Calculated properties

Calculations on Hf₃Se₈Zr (space group P3̄m1) with rVV10 (remark: without LO-TO splitting) yield a highest zone-center phonon of 248 cm⁻¹.
With MACE-MPA-0 (machine-learned potential), we obtain for Ta₄Ti (space group R3̄m) a volume of 18.0 Å³ per atom.